Compound, Case, Functional, Remark, Result
dissociative electron attachment to gas-phase Ti(SiH3)4 forming SiH3⁻ and Ti(SiH3)3, -, PBE0-D3(BJ)//ωB97X-D3(BJ), not checked against measurements, thermodynamic threshold energy at 0 K 0.33 eV
reaction Si(CH3)(OC(CH3)(CHC(CH3)(O)))* → acac* + SiCH3* on Cu(111), acac: acetylacetonate, optB88-vdW//rev-vdW-DF2, the same calculation in rev-vdW-DF2 missed its lab check, "ETS − EIS, with the adsorbed reactant as initial state 0.76 eV"